First-principles data

MACE-MPA-0 (machine-learned potential) predicts that monoclinic Sr2Y2O5 (C2/m) has a Voigt–Reuss–Hill shear modulus of 47.91 GPa, an E_Hill of 124.8 GPa, a maximum phonon frequency at Γ (simulation cell) of 500.8 cm⁻¹, an isotropic Poisson ratio (VRH) of 0.302, a longitudinal wave velocity of the polycrystalline aggregate of 5.907 km/s and a polycrystalline shear wave velocity of 3.144 km/s.
PET-MAD-S 1.6 (machine-learned potential) gives a substitutional selenium impurity at the tellurium site (next to 4 Ba and 2 La) in tetragonal BaLaTe2 (P4/mmm) (1 out of 16) a substitution energy E_sub of -0.61 eV.